Formula; Case; Method; Remark; Ground-state Bader charge of Hf [e]; Final-state partial charge on Hf from Bader analysis, including the charge of the core hole [e]
amorphous HfO2 with 6.7 OH per nm²; "surface Hf atom (bonded to 6 O, and to N of the adsorbate; 3.2 Å below the adsorbate-free surface's top heavy atom) beside intact adsorbed HNEt2, coverage 0.84 per nm²"; r2SCAN on r2SCAN+rVV10 geometries; one small patch, and a learned potential made the glass; 2.62; 2.76